Calculated properties

Crystal & System & Theory & Remark & Result \\
\hline
α-cristobalite SiO$_{2}$(101) with single silanols (one OH per surface Si) at 4.9 per nm² & reaction Mg-O-H* + HfCl4 → Mg-O-HfCl3* + HCl (next cycle's ligand exchange; following O-H* + MgCp2 → O-Mg(C5H5)* + CpH and then O-Mg(C5H5)* + H2O → O-Mg(OH)* + CpH; the grafted Mg is bonded to two O and one OH of the surface), 1.63 nm² cell & r2SCAN+rVV10 & other bonds change too; the reference surface relaxed to a lower form & ZPE correction to the activation barrier, relative to the adsorbed state -0.10 eV; ZPE(TS) − ZPE(separated reactants) -0.14 eV; ΔE$_{ZPE}$ of adsorption, prior to reaction -0.05 eV; ΔE$_{ZPE}$ of the overall reaction, from separated reactants to separated products -0.19 eV \\
Si(111), with one H on each top Si atom & reaction Si-H* + AlMe2(OiPr) → Si-AlMe(OiPr)* + CH4 (ligand exchange on a hydrogen-ended surface), 1.15 nm² cell & r2SCAN+rVV10 & - & ZPE correction to the activation energy relative to the adsorbed state 0.00 eV; ΔZPE (separated reactants → transition state) 0.00 eV; ΔE$_{ZPE}$ for reactant adsorption before reaction 0.00 eV; zero-point contribution to the reaction energy, with reactants and products each at infinite separation 0.06 eV \\
bare monoclinic HfO$_{2}$($\bar{1}$11) & reaction Hf(NEtMe)4 → Hf(NEtMe)3* + NEtMe* (dissociative adsorption), 1.31 nm² cell & r2SCAN+rVV10 & a more strongly bound state lies off this path; crowded by its periodic images; the saddle covers only a later part of the step & ZPE correction to the activation barrier, relative to the adsorbed state -0.01 eV \\
Ge(111) surface with H termination & reaction PH3(g) + H* → PH2* + H2(g) (exchange with a surface group; the two bonds swap partners) at a surface Ge atom, 1.25 nm² cell & r2SCAN+rVV10 & - & ZPE correction to the activation barrier, relative to the adsorbed state -0.08 eV; ZPE(TS) − ZPE(separated reactants) -0.05 eV; ΔE$_{ZPE}$ of adsorption, prior to reaction 0.03 eV; ΔE$_{ZPE}$ of the overall reaction, from separated reactants to separated products -0.10 eV \\
amorphous Al$_{2}$O$_{3}$ with 7.2 F/nm² & ligand transfer F* + HCl → Cl* + HF, which hands Cl to a top Al atom (originally bonded to 2 O and 2 F), 1.11 nm² cell & r2SCAN+rVV10 & one patch of a glass that a learned potential made; the surface is metastable, as it has a lower form & ZPE correction to the activation energy from the adsorbed state -0.05 eV; ΔZPE of the transition state relative to the separated reactants 0.01 eV; zero-point vibrational energy correction to the adsorption energy before reaction 0.06 eV; zero-point contribution to the reaction energy with reactants and products both at infinite separation 0.04 eV \\
uncovered Mo(110) surface & reaction AlHMe2 → AlMe2* + H* (dissociative adsorption), 1.12 nm² cell & r2SCAN+rVV10 & - & ZPE correction to the activation barrier, relative to the adsorbed state -0.06 eV; ZPE(TS) − ZPE(separated reactants) -0.03 eV; ΔE$_{ZPE}$ of adsorption, prior to reaction 0.04 eV; zero-point energy correction to the reaction energy from the separated reactants to the product 0.02 eV \\
clean AlN(10$\bar{1}$0) slab & etch step *NH2 + *NH → *N + NH3(g) (NH3 forming from NH2 and a neighbouring NH; once the site has reacted with 3 HCl), 0.93 nm² cell & r2SCAN+rVV10 & the initial surface may have a lower form & ΔZPE of the barrier -0.17 eV; zero-point contribution to ΔE$_{rxn}$ to the separated products -0.15 eV \\
hydroxylated (010) surface of β-Ga$_{2}$O$_{3}$ with terminal and bridging OH densities of 5.8 and 5.8 nm⁻², respectively & reaction O-GaMe2* → O-Ga(CH2)* + CH4 (hydrogen transfer between ligands; following O-H* + GaMe3 → O-GaMe2* + CH4; the grafted Ga is bonded to one O and one OH of the surface), 1.37 nm² cell & r2SCAN+rVV10 & other bonds change too & ZPE correction to the barrier -0.17 eV; ZPE(separated products) − ZPE(initial state) -0.04 eV \\
(100)-(2×1) Si$_{0.5}$Ge$_{0.5}$ with one H on each dimer atom & etch step (*Ge)2(*GeH)SiH + H2O(g) → (*Ge)2SiH(OH) + *GeH2 (H2O breaking the Si-Ge dimer bond), at a site where one Si atom starts bonded to H at 1.49, Ge at 2.38, Ge at 2.39, Ge at 2.44 Å, 1.22 nm² cell & r2SCAN+rVV10 & one random arrangement of the alloy & ZPE correction to the activation energy from the adsorbed state 0.00 eV; ΔZPE of the transition state relative to the separated reactants 0.05 eV; zero-point vibrational energy correction to the adsorption energy before reaction 0.05 eV; zero-point energy correction to the reaction energy, from separated reactants to product 0.00 eV \\
β-Si$_{3}$N$_{4}$(10$\bar{1}$0) with surface group densities of 4.5 nm⁻² for NH$_{2}$ and 4.5 nm⁻² for NH & etch step (*N)3Si(NH2) + HF(g) → (*N)3SiF + NH3(g) (HF replacing NH2), 1.32 nm² cell & r2SCAN+rVV10 & the saddle covers only a later part of the step & zero-point energy correction to the barrier relative to the adsorbed reactant 0.09 eV; ΔZPE (separated reactants → TS) 0.15 eV \\
amorphous Ta$_{2}$O$_{5}$ with an areal OH density of 4.7 groups/nm² & reaction O-H* + TaCl5 → O-TaCl4* + HCl (first ligand exchange), 1.27 nm² cell & r2SCAN+rVV10 & one patch of a glass that a learned potential made; other bonds change too & ZPE correction to the activation barrier, relative to the adsorbed state -0.14 eV; ZPE(TS) − ZPE(separated reactants) -0.11 eV; ΔE$_{ZPE}$ of adsorption, prior to reaction 0.03 eV; ΔE$_{ZPE}$ of the overall reaction, from separated reactants to separated products -0.11 eV \\
bare W(110) & reaction BCl3 → BCl2* + Cl* (dissociative adsorption), 1.13 nm² cell & r2SCAN+rVV10 & - & ZPE correction to the activation barrier, relative to the adsorbed state -0.03 eV; ZPE(TS) − ZPE(separated reactants) -0.04 eV; ΔE$_{ZPE}$ of adsorption, prior to reaction -0.01 eV; zero-point energy correction to the reaction energy from the separated reactants to the product -0.03 eV \\
amorphous InGaZnO$_{4}$ with an areal OH density of 6.9 groups/nm² & reaction O-H* + Hf(NMe2)4 → O-Hf(NMe2)3* + HNMe2 (first ligand exchange), 1.16 nm² cell & r2SCAN+rVV10 & a more strongly bound state lies off this path; one patch of a glass that a learned potential made & ZPE correction to the activation barrier, relative to the adsorbed state -0.06 eV; ΔE$_{ZPE}$ of adsorption, prior to reaction 0.03 eV \\